[r2SCAN+rVV10] Tm(NO3)3 in P21/c, (101) surface, ending in O (out of NO3) over O (out of NO), half a plane of O, N (out of NO), TmO, NO2 (out of NO3) and NO2, from the bulk band edges (remark: 4f levels left out): ionization potential (IP) = 8.14 eV